monoclinic As2Se3 (P2_1/c), hafnium at the arsenic position (Hf_As), occupying 4e with 3 Se neighbours at an average 2.42 Å; HSE (remark: a charge may not be stable; unreliable, as a larger cell changes the relaxation energy greatly; this method missed its lab check on levels); relaxation energy (hole capture at charge 0): 0.59 eV; mean phonon energy (hole capture at charge 0): 12 meV
gas-phase ion-pair formation e⁻ + BH(OMe)2 → B(OMe)2⁺ + H⁻ + e⁻; ωB97M-V//ωB97X-D3(BJ) (remark: not checked against measurements); thermochemical threshold energy at 0 K: 9.73 eV
clean (001) surface of silicon with 2×1 periodicity, reaction AsH3(g) → AsH2* + H* (dissociative adsorption; AsH2 goes to the Si atom and H to the P atom) at the two atoms of one dimer (bare Si and bare P), 2.36 nm² slab cell; transition-state theory on HSE06-D3(BJ)//r2SCAN+rVV10 (remark: r2SCAN+rVV10 missed its lab check on barriers; its electronic state is in doubt); log10 of the rate of crossing the barrier in s⁻¹ (from the gas at 1 Torr, per free site, 400 °C): 2.9; log10 of the rate of crossing the barrier in s⁻¹ (from the gas at 1 Torr, per free site, 600 °C): 2.9; log10 of the rate of crossing the barrier in s⁻¹ (from the gas at 1 Torr, per free site, 800 °C): 3.0; log10 of the rate of crossing the barrier in s⁻¹ (from the gas at 1 Torr, per free site, 1000 °C): 3.1
(201)[010] symmetric tilt boundary of C11b-WSi2; r²SCAN (remark: not checked against measurements; a lower structure may exist); work of separation: 3.55 J/m²
BiCl + O channel of gas-phase BiOCl dissociation; r2SCAN-D4//ωB97X-D3(BJ) (remark: not checked against measurements); bond dissociation energy at 0 K: 3.49 eV
H migration toward the Ni/Si-terminated (111) face of NiSi from just beneath it, axes b < a < c, the most weakly bound atom of an adsorbed layer of 10.4 H atoms/nm² (8 per cell), with the others left on the surface, from its most stable site 2.15 to 4.3 Å deep to that up to 2.15 Å deep; RPBE on rescaled rev-vdW-DF2 geometries (remark: not checked against measurements); overall barrier (without zero-point energy): 0.36 eV
gas-phase DEA channel Si(CF3)F2 + e⁻ → SiF2 + CF3⁻; PBE0-D3(BJ)//ωB97X-D3(BJ) (remark: not checked against measurements); thermochemical threshold energy at 0 K: -0.02 eV
gaseous ZrF(OH), name: fluoro(hydroxo)zirconium; ωB97X-D3(BJ) (remark: a ground state's spin is unsure); Hirshfeld charge on the Zr atom: 0.54 e; Hirshfeld charge on the F atom: -0.32 e; Hirshfeld charge on the hydroxo ligand: -0.22 e; Hirshfeld spin population on the Zr atom: 1.95; Hirshfeld spin population on the F atom: 0.02; Hirshfeld spin population on the hydroxo ligand: 0.03
[Ru(NH3)2(OH)(H2O)3]+ (solvent: water), geometry: octahedral, multiplicity: 1; B3LYP-D4/C-PCM with no outer waters; bond length from Ru to ammonia: 2.103 Å; bond length from Ru to hydroxide: 2.079 Å; shortest bond length from Ru to water: 2.207 Å; longest bond length from Ru to water: 2.227 Å
gaseous ZrH4⁻, doublet, anion of: zirconium tetrahydride; ωB97X-D3(BJ); zero-point energy: 0.493 eV; lowest harmonic wavenumber: 412 cm-1; highest harmonic wavenumber: 1516 cm-1
alpha-As2Te3 (C2/m), Hf on As's site, on the 4i site with 6 Te neighbours at a mean 2.87 Å, with the pure elements as reservoirs; r2SCAN+rVV10 with HSE06 band edges (remark: not checked against measurements); formation energy with Fermi level in mid gap: -2.49 eV; most stable charge with Fermi level in mid gap: 1 e
InGaZnO4 in a low-density amorphous state at 5.24 g/cm³, O atom (neighbours Zn at 1.92 Å (which has 4 O), Ga at 1.92 Å (4 O), Ga at 1.94 Å (4 O), Zn at 2.40 Å (4 O); 2.75 Å from the defect) at an O vacancy holding one H (charge +1; as H on metal; the missing O was bonded to 2 In and 2 Zn; nearest metals In at 2.0 Å, Zn at 2.2 Å, In at 2.2 Å, Zn at 2.3 Å and Ga at 3.4 Å); r2SCAN ΔSCF (remark: not checked against measurements; a learned potential made the glass; without the cell's charged background, about 0.2 eV higher per unit of positive charge); core-level O 1s binding-energy shift (relative to its element's mean in the defect-free film): 0.73 eV
Si dangling bond (backed by three O) near the interface of nitrided SiO2 on Si0.75Ge0.25(110) strained to Si, 6.1 Å into the amorphous SiO2 from interface 1, total charge 0, reaction: Si• + H2 → Si-H + H; HSE (remark: one path at one site in one model; this method missed its lab check); forward barrier: 0.46 eV; reverse barrier: 0.13 eV; reaction energy (final less initial state): 0.33 eV
aqueous cleavage of the Si-As bond of Si(OH)3-AsH2 (a cluster model of arsenic-doped silicon) by HF2⁻, 3 added explicit waters, c(etchant) = 1 mol/L, along the associative path; LC-ωPBE-D3(BJ)/SMD//B3LYP-D4 (remark: this method missed its lab check; in ωB97M-V/SMD it lies below a neighboring minimum, so is no barrier from that side); Gibbs energy of the second transition state relative to the separated reactants (Si-As breaks, 25 °C): 49.9 kJ/mol; Gibbs energy of the third transition state relative to the separated reactants (H transfer, 25 °C): 22.3 kJ/mol
a-SiN:H ([H] = 20 at.%, cell composition Si44N62H26), reaction Si-H + H2S → Si-SH + H2 of one molecule with one Si-H bond, r(Si–H) = 1.48 Å, one bond selected for low ETS, attacked Si CN = 1 (H) + 3 (N), leaving H CN = 1 (Si); r2SCAN on r2SCAN+rVV10 geometries (remark: not checked against measurements; the glass is a bond-switching model); energy of the molecule beside the bond before it reacts (relative to the free gas and the empty glass): -0.47 eV
gas-phase reaction MoCp(CO)2(NO) → MoCp(CO)2 + NO; rev-vdW-DF2//PBE0-D3(BJ) (remark: not checked against measurements; a ground state's spin is unsure); reaction enthalpy at 298 K: 388.1 kJ/mol
polar orthorhombic (Pca21) ZrO2 with Mg on 3.12% of the cation sites and compensating vacancies on 1.56% of the O sites, (001) film at -2% biaxial strain, one quasi-random Zr31MgO63 cell; r2SCAN+rVV10 (remark: not checked against measurements); lattice constant a: 5.156 Å; lattice constant b: 4.957 Å; lattice constant c: 5.162 Å
Al2O3 (R-3c), corundum-type, under pure shear stress along [0-111] on (01-12); r²SCAN; strain energy (at 18.4% shear strain): 167.9 meV/atom; strain energy (at 18.8% shear strain): 175.1 meV/atom; strain energy (at 19.2% shear strain): 180.4 meV/atom; strain energy (at 21% shear strain): 193.1 meV/atom
monoclinic HfO2 (P21/c), Sn on Hf's site next to a vacancy of O, on the O site with 3 Hf neighbours at a mean 2.08 Å, net spin 1 μB at charge +1 and 0 μB at charge 0; HSE (remark: one charge is never the lowest (negative U); such values missed their lab check); relaxation energy (charge +1, from the geometry of charge 0): 1.37 eV; Huang Rhys factor (charge +1, from the geometry of charge 0): 54; effective phonon energy (charge +1, along the +1/0 configuration coordinate): 22 meV; relaxation energy (charge 0, from the geometry of charge +1): 1.36 eV; Huang Rhys factor (charge 0, from the geometry of charge +1): 54; effective phonon energy (charge 0, along the +1/0 configuration coordinate): 21 meV
gaseous Pt(CO)2(PH3), name: dicarbonyl(phosphine)platinum; binary-encounter-Bethe (BEB) theory on Hartree-Fock orbitals with an ωB97M-V threshold (remark: not checked against measurements; Hartree-Fock's electronic state may differ from DFT's); total electron-impact ionization cross section at 70 eV: 15.4 Å²; total electron-impact ionization cross section at 100 eV: 15.3 Å²; total electron-impact ionization cross section at 200 eV: 12.5 Å²; total electron-impact ionization cross section at 500 eV: 7.56 Å²; total electron-impact ionization cross section at 1000 eV: 4.64 Å²
Al(C2H5)3 adsorbed on Al-terminated θ-CuAl2(001) precovered with 1.1 dmap per nm², 1.83 nm² cell, dmap: 1-dimethylamino-2-propoxide; RPBE//rev-vdW-DF2 (remark: the same calculation in rev-vdW-DF2 missed its lab check on clean surfaces; it may split as it lands); adsorption energy (negative if bound): 0.08 eV
dissociation of adsorbed CN into adsorbed C and N atoms on the Al/Ni-terminated NiAl(110) surface; rev-vdW-DF2; C-N distance in the transition state (breaking bond): 2.01 Å; magnitude of the transition state's imaginary frequency (rigid slab): 286 cm-1; net Bader charge on the adsorbate in the transition state: -2.87 e; zero-point correction to the forward barrier: -0.05 eV
a shorted capacitor of polar (Pca21) Hf0.5Zr0.5O2 (001) between W(110) electrodes, 8 cation planes thick, ordered alloy, bcc W strained to fit the film, abrupt single-domain model, polarization counted from cubic fluorite, with 1/2 N added for each outermost cation at its top interface, polarized toward the top interface; RPBE on r2SCAN+rVV10 geometries (remark: not checked against measurements); shift of the top interface's electron barrier from the stoichiometric interface's: -0.04 eV
SiO2(101) (α-cristobalite, 4.9 single SiOH/nm²), reaction O-H* + MoCl5 → O-MoCl4* + HCl, lateral cell area: 1.63 nm²; r2SCAN+rVV10; length of the new Mo-O bond in the product: 1.79 Å